Calculated properties

* Bi2InTeSe3Cl (Cm): HSE06 (remark: doubtful: it includes the strain energy of another functional's geometry) ΔE_mix vs. C2/m Bi2InSe4Cl and C2/m Bi2InTe4Cl -4.890 meV per atom